Calculated properties

Crystal  System  Functional  Remark  Transition-state energy (relative to the separated reactants) [eV]  Activation barrier (from the adsorbed state) [eV]  Shift of the transition-state energy by the inhibitor (inhibited less uninhibited surface, each at its best site) [eV]
a-SiO2 slab with 4.1 surface OH per nm²  reaction Ru(tmm)(CO)3 → Ru(tmm)(CO)2* + CO (Ru(tmm)(CO)3 = tricarbonyl(trimethylenemethane)ruthenium) at a full inhibitor layer of methanesulfonic acid (bound by MeSO3H + OH* → CH3SO3* + H2O; 3.4 per nm²), 1.45 nm² of surface per supercell  optB88-vdW//r²SCAN+rVV10  not checked against measurements; from a constrained structure, not a true saddle; one patch of a glass that a learned potential made; the constraint may raise the top; the slab has a lower form  2.40  3.23  1.69